Computed values

r²SCAN predicts that a Te-for-Cl substitution (TeCl) in orthorhombic KO2Cl (No. 63) (1 out of 8) has an energy of substitution of -1.59 eV.